rev-vdW-DF2 run on reaction TiCpCl3* → TiCpCl2* + Cl* on Al-terminated γ-TiAl(110) precovered with 7.3 CH3 per nm², 1.37 nm² cell (remark: the surface itself rearranges; counts from the reactant's rearranged layer) finished: titanium-chlorine distance in the activated complex (bond being broken) = 2.88 angstrom, transition-state imaginary-mode wavenumber with immobile slab atoms, sign dropped = 89 cm-1, net Bader charge of the adsorbate at the transition state = -1.26 e, ΔE_ZPE‡ for the forward reaction = -0.01 eV